Computed values

At the RPBE molecular dynamics level, one impact of a neutral 5 eV Ar atom on graphite(0001) (incident at 60° from the normal, on a line that passes 1.74 Å from C at the top and 1.03 Å from C at the top, slab at 0 K) (remark: not checked against measurements; the slab relaxed to another structure in this functional; one trajectory, not a mean) shows a kinetic energy of the reflected Ar of 3.72 eV and a share of its energy that the reflected Ar keeps of 74.5 %.

According to r2SCAN+rVV10, wurtzite-structure AlN containing 8.33 at.% zinc and 8.33 at.% silicon relative to total cations (film orientation (0001), -3% biaxial strain, Al40Zn4Si4N48 simulation cell, one quasi-random structure) (remark: not checked against measurements) has a longitudinal sound speed along c at open circuit of 11.34 km/s.

According to r2SCAN+rVV10, aluminum-doped HfO2 in the polar Pca2_1 phase, Al on 6.25% of cation sites with compensating V_O on 1.56% of O sites (film orientation (111), +2% biaxial strain, Hf30Al2O63 simulation cell, one quasi-random structure) has a volume per cation site of 33.43 Å³, a mean polar displacement of the anions from their fluorite sites of 0.207 Å and a mean in-plane stress (positive if tensile) of 3.5 GPa.

At the RPBE on r2SCAN geometries level, interstitial W in amorphous Ta4N (largest interstitial voids as initial sites, relaxed, arithmetic mean over sites) (remark: not checked against measurements; a learned potential made the glass) shows a solution energy (against bulk W) of 0.72 eV.

At the LC-ωPBE-D3(BJ)/SMD//B3LYP-D4 level, the cleavage of the Si–N bond of the silicon nitride cluster model Si(NH2)2F-NHSiH3 by H3PO4 in aqueous solution (plus 3 explicit H2O, etchant conc. 1 M, proceeding associatively) (remark: this method missed its lab check) shows a Gibbs energy of the third intermediate relative to the separated reactants (adduct, 25 °C) of -60.1 kJ/mol, a Gibbs energy of the fourth transition state relative to the separated reactants (3 H transfers, 25 °C) of -60.3 kJ/mol, a Gibbs energy of the fourth intermediate relative to the separated reactants (adduct, 25 °C) of -102.9 kJ/mol, a Gibbs energy of the fifth transition state relative to the separated reactants (Si-N breaks, 25 °C) of -70.0 kJ/mol and a Gibbs energy of the product complex relative to the separated reactants (25 °C) of -95.1 kJ/mol.

At the HSE06 on r2SCAN+rVV10 geometries level, wurtzite GaN with Sr on 8.33% of the cation sites and Zr on 8.33% of the cation sites (stress-free, one quasi-random Ga40Sr4Zr4N48 cell, lowest unconstrained path found for polarization reversal in 48 formula units) (remark: not checked against measurements) shows a switching barrier of 84.9 meV per formula unit.

According to LAK on r2SCAN geometries, an O atom (bonded to 4 In; 3.56 Å from the defect) at an O vacancy (charge +2; the missing O was bonded to 3 In; nearest metals In at 2.2 Å, In at 2.3 Å, In at 2.3 Å, In at 3.6 Å and In at 3.6 Å) in a-InGaO (In:Ga = 3:1) (remark: such values missed their lab check; a learned potential made the glass) has a quadrupole coupling C_Q of ¹⁷O of -2.59 MHz.

According to PBEsol (partly with r2SCAN force constants) + T-matrix, Ta on In's site in ZnInGaO4 [R3m] (ordered model, charge +2) (remark: not checked against measurements; the defect's scattering is probably a little low; a weak resonance can come from the cell's size; the real, disordered material conducts heat much less well) has a resonant phonon-scattering frequency of 1.7 THz.

At the DD-r2SCAN level, the (Ge_Si + V_Si) complex in c-Si (global-minimum configuration found for each charge state) (remark: the spin is unsure) shows a lowest principal value of the elastic dipole (positive if it expands the crystal) (charge -1, Fermi level at the valence band top) of -22.4 eV, a middle principal value of the elastic dipole (positive if it expands the crystal) (charge -1, Fermi level at the valence band top) of -8.2 eV and a highest principal value of the elastic dipole (positive if it expands the crystal) (charge -1, Fermi level at the valence band top) of -1.5 eV.

According to r2SCAN+rVV10, one Ar atom in Nb2O5 in the amorphous state (passing through a ring of 7 Nb and 7 O at one periodic cell's bottleneck, centred 1.86 Å from the nearest atom of the undisturbed structure, closest contact 2.46 Å between Ar of the gas and O of the glass) (remark: not checked against measurements; a learned potential made the glass; bonds of the glass change) has a barrier to permeation (highest point of the easiest path through the glass, relative to the free gas) of 2.29 eV, a barrier to diffusion (highest point of the easiest path through the glass, relative to the lowest site) of 2.47 eV and a zero-point correction to the barrier to permeation of 0.03 eV.

At the r2SCAN + transition-state theory with r2SCAN vibrations level, Os2Al3 [I4/mmm] (Os-rich by 0.2 at.%) (remark: this method missed its lab check on diffusion in compounds; a lower path may exist; uses lower magnetic states in which it wasn't relaxed) shows a Arrhenius activation energy at 300 °C of the net-transport (not tracer) diffusivity of Os (along c) of 4.65 eV, a log10 of the net-transport (not tracer) diffusivity of Os in cm²/s at 100 °C (along c) of -64.8, a log10 of the net-transport (not tracer) diffusivity of Os in cm²/s at 300 °C (along c) of -42.9, a log10 of the net-transport (not tracer) diffusivity of Os in cm²/s at 400 °C (along c) of -36.8, a prefactor of the net-transport (not tracer) diffusivity of Os (along c) of 0.01 cm²/s and an activation volume of the net-transport (not tracer) diffusivity of Os (along c) of 1.07 atomic volumes.

According to transition-state theory on rev-vdW-DF2//r2SCAN+rVV10, bis(cyclopentadienyl)dimethylhafnium adsorbed on β-Si3N4(0001) surface with OH and NH densities of 6.0 and 6.0 nm⁻², respectively (1.50 nm² surface unit cell, gas-phase pressure of 10 Pa) (remark: not checked against measurements; the slab has a lower form) has a log10 of the equilibrium fractional coverage by the intact molecule, ignoring reactions (250 °C) of -9.1.

At the r2SCAN+rVV10 level, the reaction Si-C + HF → Si-F + H-C of one molecule with one Si-C bond in amorphous SiCN:H with a hydrogen content of 21 at.% (simulation cell Si46N32C26H28) (for cleavage of one typical Si–C bond of length 1.91 Å, Si center bound to 2 N and 2 C, departing C bound to 4 Si, angles at C of 98°, 118° and 137° to the bond) (remark: this method missed its lab check on reaction energies; the glass is a bond-switching model; other bonds change too; this glass's gap and easiest reactions may be those of defects) shows a free energy of reaction (each gas at 1 bar, 25 °C) of 0.10 eV, a free energy of reaction (each gas at 1 bar, 400 °C) of 0.71 eV and a free energy of reaction (each gas at 1 bar, 900 °C) of 1.51 eV.

At the rev-vdW-DF2 with HSE06 band edges level, an As_Zr center in zircon-type ZrSiO4 (chemical potentials referenced to the elemental phases) (remark: not checked against measurements) shows a formation energy with Fermi level in mid gap of 8.75 eV and a most stable charge with Fermi level in mid gap of -1 e.

At the HSE06 on r2SCAN geometries level, a Ga atom (neighbours O at 1.90, 1.92, 1.93, 2.05 and 2.12 Å; nearest metal Ga at 2.90 Å; 3.71 Å from the defect) at an O vacancy (charge +1; the missing O was bonded to 3 Ga; nearest metals Ga at 1.7 Å, Ga at 2.0 Å, Ga at 2.3 Å, Ga at 3.3 Å and Ga at 3.3 Å) in Ga2O3 in the amorphous state (remark: not checked against measurements; a learned potential made the glass; this method's Ga and In couplings were 30 to 70% too small in two measured radicals; the isotropic part lacks core polarization; this form is never the stable one in HSE06) shows an isotropic ⁶⁹Ga hyperfine coupling of 74.0 MHz, a principal ⁶⁹Ga hyperfine value (smallest in size) of 72.3 MHz, a principal ⁶⁹Ga hyperfine value (middle in size) of 72.7 MHz and a principal ⁶⁹Ga hyperfine value (largest in size) of 76.9 MHz.

According to transition-state theory on rev-vdW-DF2//r2SCAN+rVV10, the reaction [C2H6N]* + MoCl5 → Cl* + [C2H6N]MoCl4* at a full inhibitor layer of (dimethylamino)trimethylsilane (bound by SiMe3(NMe2) → SiC3H9* + C2H6N*; 0.8 per nm²) on bare amorphous HfO2 (1.19 nm² cell, gas at 10 Pa) (remark: not checked against measurements; from a constrained structure, not a true saddle; one patch of a glass that a learned potential made; the true top may be higher; with estimated vibrations) has a Arrhenius activation energy of the reaction from the adsorbed state (400 °C) of 1.79 eV, a log10 of the rate constant of the reaction from the adsorbed state in s⁻¹ (400 °C) of -0.2, a log10 of the reverse rate constant in s⁻¹ (400 °C) of -1.7 and a log10 of the reaction probability per collision (400 °C) of 0.0.

At the ωB97M-V/C-PCM//B3LYP-D4 level, the aqueous cleavage of the Si-F bond of Si(OSiH3)(OH)2-F (a cluster model of fluorinated SiO2) by acid hydrolysis with H3O⁺ (plus 3 explicit H2O, etchant conc. 1 M, proceeding associatively) (remark: this method missed its lab check; the change with temperature is unreliable; probably too high, as the hydronium must stay beside the bond) shows a log10 of the Eyring rate per bond in s⁻¹ (80 °C, 1 mol/L of etchant) of -5.7 and a log10 of the Eyring rate per bond in s⁻¹ (160 °C, 1 mol/L of etchant) of -4.3.

According to ωB97M-V/SMD//B3LYP-D4, the aqueous cleavage of the Si-O bond of Si(OSiH3)2(CH3)-OSiH3 (a cluster model of a low-k organosilicate) by water (helped by NH3) (3 further explicit waters, etchant at 1 mol/L, associative path) (remark: this method missed its lab check; the change with temperature is unreliable) has a Gibbs energy barrier at 80 °C (largest rise from the reactants or any minimum reached first) of 87.5 kJ/mol and a log10 of the Eyring rate per bond in s⁻¹ (80 °C, 1 mol/L of etchant) of -0.1.

At the DD-PBE0 on HSE06 geometries level, a Mg_Sn center in tetragonal rutile SnO2 (charge +1, spin 3/2, about Cs symmetry, nucleus: Sn with 6 O at 2.02 to 2.08 Å, 4.26 Å from the atom with the most spin, mean of 2 alike) (remark: a lower, rearranged state exists; the ground state is unsure) shows a net spin on the atom (in its Voronoi cell) of -0.001 electrons.

According to rev-vdW-DF2, the surface step Ni(CH2CHCH2)2* + H* ⟶ Ni(CH2CHCH2)* + CH3CHCH2* on NiSi2(111) terminated by Si (remark: this method missed its lab check; the saddle is only one stage's, and another may be higher; DFT didn't follow the whole path) has an activation barrier from the separately adsorbed reactants of 0.65 eV.

At the r2SCAN+rVV10 level, the reaction H* + H* → H2(g) (recombinative desorption) at the two atoms of one dimer (Si-H and C-H) on (001)-(2×1) surface of Si, clean away from the reaction site (cell cross-section 2.36 nm² parallel to the surface) shows a H-H distance at the transition state (a bond that the reaction forms) of 0.91 Å, a Si-H distance at the transition state (a bond that the reaction breaks) of 1.74 Å, a C-H distance at the transition state (a bond that the reaction breaks) of 1.79 Å and a lower bound on the transition state's imaginary frequency of 987 cm-1.

At the DFT-HSE06 level, an O vacancy near the interface of amorphous Al2O3 on amorphous InGaZn4O7 (1.4 Å into the amorphous InGaZn4O7 from interface 2, at a site bonded to 2 In + 2 Zn) (remark: one site in one model; one charge is only metastable; the glass itself may hold the carrier; not converged with the cell's size; a lower structure may be missing; this method missed its lab check) shows a transition level above valence band of amorphous InGaZn4O7 (+2/+1) of 2.65 eV, a transition level below conduction band of amorphous InGaZn4O7 (+2/+1) of -0.17 eV, a transition level above valence band of amorphous Al2O3 (+2/+1) of 2.79 eV and a transition level below conduction band of amorphous Al2O3 (+2/+1) of 2.65 eV.

According to ωB97M-V//ωB97X-D3(BJ), the gas-phase dissociative electron attachment e⁻ + Et2O → CH3CH2OCH2CH2⁻ (as loosely held pieces) + H (parent molecule: diethyl ether) (remark: not checked against measurements) has a thermochemical threshold energy at 0 K of 3.19 eV.

According to PBE0-D3(BJ)/SMD//B3LYP-D4 with no outer waters and a literature proton hydration energy, the aqueous half-reaction [Cu(H2NSO3)(H2O)5]⁺ + e⁻ ⇌ [Cu(H2NSO3)(H2O)3] + 2 H2O (ligand, in any protonation state: sulfamate) (remark: the same calculation in ωB97M-V/SMD missed its lab check; the method's mean absolute error on like measurements is 0.38 V) has a standard reduction potential vs SHE of 0.50 V.